weberite-type Na2Te2O7, substitutional Cl impurity at the O site (Cl_O) (3-fold site), 1 out of 28 | optB88-vdW | calculated widest gap near the Fermi level: 0.586 eV | calculated gap between filled and empty levels: 0.000 eV
BaAg2 (P6/mmm), (11-20) surface, 9.6 Å film | HSE12 | calculated band gap: 0.0 eV
Rb2PtTe2 (Immm), (100) surface, 10.0 Å film | DFT-PBEsol | calculated band gap: 0.0 eV
C1 Ge5 (P-3m1, no. 164), neutral C vacancy (V_C), 36-atom simulation cell, Ge-rich chemical potentials | DFT-HSE06 (remark: doubtful: it includes the strain energy of another functional's geometry) | formation energy: 0.9 eV
Fe1 Ni2 Pt2 (11-20) (R3m, no. 160), slab thickness = 5.3 Å | optB88-vdW | density of states within about 0.2 eV of the Fermi level: 1.452 states/eV per atom | spin polarisation near the Fermi level: -73.20 % | largest spin moment on one atom: 3.119 μB
Cu2ZnSiS3Se (Cm), (010) surface, 14.8 Å film | DFT-HSE06 | mean distance to the nearest neighbour: 2.210 Å | distance between the film's outermost nuclei: 15.04 Å | shortest distance between two atoms: 2.058 Å
Cr1 Mo3 (110) (P4/mmm, no. 123), slab thickness = 4.3 Å | DFT-PBEsol (remark: doubtful) | density of states within about 0.2 eV of the Fermi level: 1.148 states/eV per atom
H1 Lu1 Te1 (11-20) (P-6m2, no. 187), slab thickness = 9.6 Å | HISS (remark: doubtful: it includes the strain energy of another functional's geometry) | surface energy: 0.8 J/m²
CuAl5 (Pmmm), (110) surface, 9.0 Å film | DFT (LDA) | work function: 4.0 eV
Co1 Ni4 Pd3 (C2/m, no. 12), substitutional Zn impurity at the Co site (Zn_Co), 1 out of 4 | r2SCAN+rVV10 (remark: doubtful: it includes the strain energy of another functional's geometry) | substitution energy: -0.7 eV
Ga1 Ni1 Ta1 (100) (I4mm, no. 107), slab thickness = 11.4 Å | DFT-HSE06 | work function: 4.0 eV
MnTe2S6 (C2/m), neutral Mn-on-Te antisite, 27-atom cell | B3LYP (remark: doubtful) | calculated widest gap near the Fermi level: 0.740 eV | calculated gap between filled and empty levels: 0.740 eV